crystal  space group  case  method  remark  highest zone-center phonon frequency [cm-1]
InAl3P3Bi  P3m1  at 3 GPa  PBEsol  without LO-TO splitting  450
Au3Nb  Pmmn  -  PBEsol  without LO-TO splitting  189
GaPt2TiSr  I-4m2  (001) biaxial strain, ε = -1%  r2SCAN  without LO-TO splitting  249
Mo2ZrO8  C2/m  sheared by +1.12% between the [100] and [010] axes  rVV10  without LO-TO splitting  955
Cd2GeSiAs4  I-4  -  HSE06  without LO-TO splitting  385
Ga5P4Sb  Imm2  +0.5% biaxial strain in the (100) plane  GFN1-xTB (tight binding)  without LO-TO splitting  332
AlCoPt2  P4/mmm  -  MACE-MPA-0 (machine-learned potential)  without LO-TO splitting  259
Ag5Sr  P6/mmm  cell parameters taken from SrMg5  PBEsol  without LO-TO splitting  80
Zn2HgCdSe4  P-42m  -  MACE-MPA-0 (machine-learned potential)  without LO-TO splitting  184
Cd4SSe2Te  R3m  +2% biaxial strain in the (10-10) plane, other dimensions held  MACE-MPA-0 (machine-learned potential)  without LO-TO splitting  234
SnNi6Hf  P-6m2  -  MACE-MPA-0 (machine-learned potential)  without LO-TO splitting  234
Zn3PdBa  I4mm  -  PET-OMAD-S (machine-learned potential)  without LO-TO splitting  160
AlRuSr2O6  Fm-3m  -  SevenNet-0 (machine-learned potential)  not the ground state; without LO-TO splitting  772
ScInSe2  P63/mmc  +1% biaxial strain in the (0001) plane  PBEsol  without LO-TO splitting  284
Cd2RbBO3BrCl  R3  -  MACE-MPA-0 (machine-learned potential)  without LO-TO splitting  1182
Sn2CdZnP3As  P1  (001) biaxial strain, ε = -1%  MACE-MPA-0 (machine-learned potential)  without LO-TO splitting  315